Computed values

When NbCu3Al [Cmcm] (+1.5% uniaxial strain along [001]) is calculated with r2SCAN meta-GGA, the N(E) within ~0.2 eV of E_F is 0.430 states/eV per atom, the total energy per atom referenced to zero strain is 0.928 meV atom⁻¹ and the uniaxial stress (tension positive) is 1.537 GPa. We ran r2SCAN meta-GGA on Pt3Pd2Cu [P-3m1] (at 9 GPa) and found that its N(E) within ~0.2 eV of E_F is 1.391 states/eV per atom.